First-principles data

r2SCAN+rVV10 run on a free-standing (001) film of 6 cation layers cut from monoclinic (P21/c) ZrO2, with 1 × (3 O replaced by 2 N) on each face per 27 Å² cell (remark: not checked against measurements) finished: average nearest-neighbour bond length in cation plane 1 counted inwards from the surface (mean of upper and lower faces) = 2.102 Å, average nearest-neighbour bond length in cation plane 2 counted inwards from the surface (mean of upper and lower faces) = 2.140 Å, average nearest-neighbour bond length in cation plane 3 counted inwards from the surface (mean of upper and lower faces) = 2.150 Å
r2SCAN+rVV10 run on a free-standing (110) film of 4 cation layers cut from monoclinic (P21/c) Hf0.5Zr0.5O2, Hf and Zr in alternate planes, bare (remark: not checked against measurements) finished: average nearest-neighbour bond length in cation plane 1 counted inwards from the surface (mean of upper and lower faces) = 2.071 Å, average nearest-neighbour bond length in cation plane 2 counted inwards from the surface (mean of upper and lower faces) = 2.118 Å